monoclinic Sn₃SiO₈ (space group #10), at 5 GPa; DFT (r2SCAN); average electron effective mass 0.26 m0
monoclinic La₄CuAlO₈ (lanthanum copper aluminum oxide) (space group #12), +1.2% biaxial strain in the (010) plane; PBE+U (remark: doubtful); average electron effective mass 1.71 m0
trigonal ScGaN₂ (scandium gallium nitride) (space group #156), +4.5% biaxial strain in the (11-20) plane, other dimensions held; DFT-PBEsol; average electron effective mass 0.19 m0
orthorhombic TiO₂ (titanium oxide) (space group #20); DFT-PBE; average electron effective mass 1.03 m0 [measured: TiO2 (anatase, I41/amd): electron mass 1 m_e (smallest effective mass, slightly oxygen-deficient)]